[optB88-vdW//rev-vdW-DF2] transfer of SiCl2 from adsorbed cyclo[C(CH2CH3)(SiCl2)CHCHCHCH] to the Ni-terminated δ-Ni2Si(100) surface (axes b < a < c) to leave adsorbed ethylcyclopentadienyl (remark: not checked against measurements): reaction energy E_rxn, non-interacting separate adsorbates = -0.05 eV
[optB88-vdW//rev-vdW-DF2] reaction Mo(CH2CHCH2)Cp(CO)2* + H* → Mo(CH2CHCH2)(CO)2* + CpH* on Mo(110) (remark: this method puts whole depositions too far uphill): reaction energy E_rxn, non-interacting separate adsorbates = 0.17 eV